| compound | system | functional | remark | result |
|---|---|---|---|---|
| Si0.5Ge0.5(100)-(2×1), with one H on each dimer atom | etch step (*GeH)(*Si)2Si(OH) + H2O(g) + H2O(g) → (*GeH)(*Si)Si(OH)2 + *SiH + H2O(g) (H2O breaking the Si-Si back bond, with a second H2O as the proton's relay), at the Si that starts bonded to O at 1.66, Si at 2.35, Si at 2.36 and Ge at 2.47 Å, whose 2.36 Å bond breaks, 1.22 nm² cell | r2SCAN+rVV10 | one random arrangement of the alloy | Si-O distance at the transition state (a bond that the reaction forms) 1.70 Å; O-H distance at the transition state (a bond that the reaction forms) 1.04 Å; Si-H distance at the transition state (a bond that the reaction forms) 1.90 Å; O···H distance in the TS, shorter of the two bonds that break 1.14 Å; O-H distance at the TS (longer of the two bonds cleaved) 1.45 Å; scissile Si–Si bond length in the transition-state geometry 3.48 Å |
| hydroxylated (101) face of α-cristobalite (SiO2) bearing 4.9 Q³ silanols per nm² | etch step (*CH2)Si(CH3)3 + H2O(g) → *CH3 + Si(CH3)3(OH)(g) (H2O breaking the last Si-C back bond), 1.63 nm² slab model | r2SCAN+rVV10 | - | Si-O distance at the transition state (a bond that the reaction forms) 2.52 Å; C-H distance at the transition state (a bond that the reaction forms) 1.18 Å; scissile O–H bond length in the transition structure 1.62 Å; scissile Si–C bond length in the transition structure 2.33 Å; lower bound for the imaginary wavenumber at the transition state 223 cm^-1 |